crystal, symmetry, case, method, result
Fe6Co, R-3, -, DFT-PBEsol, polycrystalline transverse sound velocity 3.424 km s⁻¹; Debye temperature ΘD from the average sound velocity 512.5 K
YbFe4Ge2, P4_2/mnm, "(100) face, film thickness 3.5 Å", DFT-PBEsol, largest atomic spin magnetic moment 2.372 μ_B
V4Mo, R-3m, "(0001) face, film thickness 8.7 Å", vdW-DF2, vacuum work function 3.46 eV
CrAl2, -, "slab cut parallel to the (001) plane, film thickness ~12 Å", HSEsol, magnetic moment 1.12 μ_B/atom
Au8InSn2, C2/m, -, DFT-PBEsol, heat of formation -0.07 eV/atom
Cs2InCrI3Cl3, Fmm2, -, hybrid DFT (HSE06), heat of formation -1.38 eV/atom
TaRuRh2, P4/mmm, "neutral Rh-on-Ta antisite, 32-atom cell", r²SCAN+SOC, D(E) averaged from about 0.4 eV below to about 0.4 eV above EF 0.817 states/eV per atom
PtAgBi2, P-3m1, "(10-10) face, film thickness 11.5 Å", DFT (LDA), D(E) averaged from about 0.2 eV below to about 0.2 eV above EF 0.429 states/eV per atom